Calculated properties

AgSn4 [Ccce]
functional: LDA
density of states within about 0.4 eV of the Fermi level: 0.439 states/eV per atom
highest zone-centre vibration of the computed cell: 157.5 cm⁻¹

AuLiRh6Pt4 [I4/mmm]
functional: AM05
density of states within about 0.4 eV of the Fermi level: 1.379 states/eV per atom

Pd2Ta [Cmcm]
functional: HSE06
remark: doubtful
density of states within about 0.4 eV of the Fermi level: 0.331 states/eV per atom
shear modulus (Hill average): 69.44 GPa
Young's modulus (Hill average): 189.1 GPa
highest zone-centre vibration of the computed cell: 225.3 cm⁻¹
Poisson's ratio (Hill average): 0.361
longitudinal speed of sound in a polycrystal: 4.804 km/s

W2NbB6 [R-3m]
functional: optB88-vdW
density of states within about 0.4 eV of the Fermi level: 0.372 states/eV per atom

SnAlTa [Imma]
functional: r2SCAN-L
density of states within about 0.4 eV of the Fermi level: 0.443 states/eV per atom

SrNiC [P42/mmc]
functional: HSE06
density of states within about 0.4 eV of the Fermi level: 0.342 states/eV per atom
highest zone-centre vibration of the computed cell: 750.4 cm⁻¹

Ga2Ti [Cmmm]
functional: r2SCAN+D3(BJ)
remark: doubtful: the cells may differ in a second way, such as a distortion that only some of them made, so their differences needn't come from the stated change
density of states within about 0.4 eV of the Fermi level: 0.614 states/eV per atom

Nb5TaN6 [P-6m2]
functional: HSE06
density of states within about 0.4 eV of the Fermi level: 0.150 states/eV per atom

Zn2MgCu3Ir6 [Cmm2]
functional: r2SCAN
density of states within about 0.4 eV of the Fermi level: 0.687 states/eV per atom
highest zone-centre vibration of the computed cell: 308.3 cm⁻¹
energy of mixing from Ir2CuZn and Ir2CuMg in the P4mm structure: -7.480 meV/atom

MgZnZr6O2 [Fm-3m]
functional: PBEsol+U
density of states within about 0.4 eV of the Fermi level: 0.920 states/eV per atom
shear modulus (Hill average): 24.40 GPa
Young's modulus (Hill average): 69.03 GPa
highest zone-centre vibration of the computed cell: 507.0 cm⁻¹
Poisson's ratio (Hill average): 0.415
longitudinal speed of sound in a polycrystal: 5.104 km/s

Zn3ZrY2 [C2/m]
functional: WC
density of states within about 0.4 eV of the Fermi level: 0.932 states/eV per atom

ordered In1.5Al0.5P [Ibam]
functional: r2SCAN
density of states within about 0.4 eV of the Fermi level: 0.251 states/eV per atom